Simulation summary

Within r²SCAN+U, the Ni3Na2O6 (131) surface [#12] is found to have a valence band maximum below the vacuum level of 5.39 eV.
Within r2SCAN, InScTe3 [#62] is found to have a G of 12 GPa and a Young's modulus E of 29 GPa.
Within r²SCAN+rVV10, RuMg2Ge [#225] is found to have a theoretical density of 5.79 g/cm3, an E_compound − E_competing phases of 387 meV/atom, an E_coh of 3.50 eV atom⁻¹ and a total DOS at the Fermi energy of 0.40 per eV per atom.
Within r2SCAN, In5Cu2Zr4 [#139] is found to have a magnetic moment of 0.00 μ_B/atom.